Computed values

| crystal | symmetry | system | functional | result |
|---|---|---|---|---|
| ZrW2AlC2 | P63/mmc | on the lattice of ZrTa2AlC2 | LDA | density of states within about 0.4 eV of the Fermi level 0.513 states/eV per atom |
| CsCl-type HfCo | - | - | PBEsol | density of states within about 0.4 eV of the Fermi level 0.976 states/eV per atom; spin polarisation near the Fermi level -5.83 %; highest zone-centre vibration of the computed cell 175.4 cm⁻¹; largest spin moment on one atom 0.515 μB |
| NbMo5 | P2/m | - | r²SCAN+SOC | density of states within about 0.4 eV of the Fermi level 0.515 states/eV per atom |
| Re7Os | P-6m2 | - | LAK | density of states within about 0.4 eV of the Fermi level 0.723 states/eV per atom |